Calculated properties

At the r²SCAN level, Al₄InLa₅ (P4/mmm, No. 123) shows an ε″ (interband, 0.5 eV) of 13, an ε″ (interband, 0.75 eV) of 28, an ε″ (interband, 1 eV) of 44, an ε″ (interband, 1.25 eV) of 52, an ε″ (interband, 1.5 eV) of 43 and an ε″ (interband, 2 eV) of 20. According to r²SCAN, TaU₂Na₃N₆ (C2/m, No. 12) has a formation energy of -1.21 eV per atom. According to r2SCAN+rVV10, GdLaH₂Cl₄ (P6̄m2, No. 187) has a maximum spin moment within an atomic sphere of 6.86 Bohr magnetons. At the r2SCAN+rVV10 level, Sr₃NaCl₇ (Cmcm, No. 63) shows a minimum Na–Cl interatomic distance of 2.68 Å and a minimum Sr–Cl interatomic distance of 2.89 Å. According to r²SCAN, TlIr(PO4)2 (C2/m) has a magnetization M of 0.00 μB/atom. According to r²SCAN, Ga₄Zn₇Y₃ (C2/m, No. 12) has an average volume per atom of 17.7 Å3/atom. At the r2SCAN+rVV10 level, Ba₄Te₃S (P2/c, No. 13) shows a K0 of 35 GPa. At the HSE06 level, FeBPO₆H₂ (P3₂21, No. 154) shows a calculated Eg^dir of 4.05 eV. At the r2SCAN+U+rVV10 level, MnTl₄I₇ (P2₁/m, No. 11) shows a local magnetic moment on Mn of 4.52 Bohr magnetons. At the r²SCAN level, Al₂Au₂MgCa (P3̄m1, No. 164) shows an ε″ (interband, 0.5 eV) of 15, an ε″ (interband, 0.75 eV) of 30, an ε″ (interband, 1 eV) of 21, an ε″ (interband, 1.25 eV) of 20, an ε″ (interband, 1.5 eV) of 22 and an ε″ (interband, 2 eV) of 14. According to r2SCAN+rVV10, VTeSe (C2/m, No. 12) has an average atomic basin volume of vanadium from Bader analysis of 10.5 Å3, an average atomic basin volume of tellurium from Bader analysis of 33.0 Å3 and an average atomic basin volume of selenium from Bader analysis of 27.7 Å3. According to HSE06, CaSnSeS (Pmm2) has a calculated band-gap energy of 0.22 eV. At the r2SCAN+rVV10 level, TiNaCsTe₃ (C2/c, No. 15) shows an average volume per atom of 36.6 Å3/atom. According to r2SCAN with spin–orbit coupling, PaMg₂Rb₃O₆ (C2/m, No. 12) has a SOC-induced valence-band spin splitting of 0.00 meV, a valence-band spin-splitting coefficient α of 0.00 eV Å, a magnitude of the conduction-band spin splitting of 0.00 meV and a spin-splitting coefficient α for conduction electrons of 0.00 eV Å. At the r²SCAN level, BaCa2Ti2O7 (I4/mmm) shows a DOS effective mass md* of the conduction band of 1.6 m_e, an effective DOS Nc (T = 300 K) of 5.2e+19 cm⁻³, an energy distance from the lowest conduction band to the next of 0.03 eV, a hole effective mass mp* of 1.7 m_e, a hole density-of-states effective mass of 2.8 m_e and an effective density of states at the valence band edge at room temperature of 1.2e+20 cm⁻³. According to r²SCAN, Np₂AgLiO₂Te₂ (P4̄m2, No. 115) has an average atomic basin volume of lithium from Bader analysis of 3.7 Å3, an average atomic basin volume of silver from Bader analysis of 23.4 Å3, an average atomic basin volume of neptunium from Bader analysis of 20.5 Å3, an average atomic basin volume of oxygen from Bader analysis of 12.7 Å3 and an average atomic basin volume of tellurium from Bader analysis of 37.2 Å3. At the r²SCAN level, Ag3PtCl2F6 (C2/m) shows a total spin mag. moment incl. SO coupling of 0.00 μB per formula unit. According to r²SCAN, PbAgY (P6̄2m, No. 189) has an Y 4d orbital occupancy per atom of 2.0, a band center ε_4d − EF of occupied Y states of -2.25 eV, an Ag 4d orbital occupancy per atom of 9.8, a band center ε_4d − EF of occupied Ag states of -5.16 eV, a Pb 6s orbital occupancy per atom of 1.5 and a band center ε_6s − EF of occupied Pb states of -9.40 eV. According to r²SCAN, Co₃Ni₃Se₈ (R3̄m, No. 166) has an unscreened plasma energy of the conduction electrons of 2.89 eV, a lowest plasmon excitation energy of 20.95 eV, a solar absorptance αs (opaque) of 46 %, a daylight transmittance of a 10 nm film of 25 %, a hyperbolic spectral bandwidth Δ(ħω) of 0.00 eV and an average imaginary part of the interband relative permittivity (800–2500 nm) of 30. According to r²SCAN, Ta₁₄TiHf (Cmmm, No. 65) has a R(450 nm) of 40 %, a R(550 nm) of 36 %, a R(633 nm) of 61 % and a R(650 nm) of 66 %. According to r2SCAN+U, CrIn₂F₄ (I4/mmm, No. 139) has a Vzz(In) of -0.43 ×10²¹ V/m², an asymmetry parameter η of the In EFG tensor of 0.00, a magnitude of e²qQ/h at the In site of 8.09 MHz, an In NQR frequency ν_NQR (highest line) of 1.35 MHz, a Vzz(Cr) of 5.78 ×10²¹ V/m² and an asymmetry parameter η of the Cr EFG tensor of 0.00. According to r2SCAN+rVV10, La₈P₄Se₃ (C2/m, No. 12) has a band center ε_4p − EF of occupied Se states of -4.15 eV. At the r2SCAN+rVV10 shifted to the HSE06 gap level, C10H6O2N2F6 (P-1) shows an optical absorption edge at 1 μm⁻¹ (direct transitions only) of 4.18 eV, a calculated absorption onset relative to the band gap of 0.16 eV, an optical absorption edge at 10 μm⁻¹ (direct transitions only) of 4.21 eV, an optical absorption coefficient for vertical transitions at a wavelength of 589 nm of 0.00 per μm and an ideal PCE at 0.5 μm absorber thickness (direct transitions only) of 0.0 %. According to r²SCAN, GaPd₂Sr₂ (Fdd2, No. 43) has a PDOS(EF) of strontium 4d orbitals per eV per atom of Sr of 0.39, a PDOS(EF) of palladium 4d orbitals per eV per atom of Pd of 0.20, a PDOS(EF) of gallium 4s orbitals per eV per atom of Ga of 0.031 and a PDOS(EF) of gallium 4p orbitals per eV per atom of Ga of 1.06.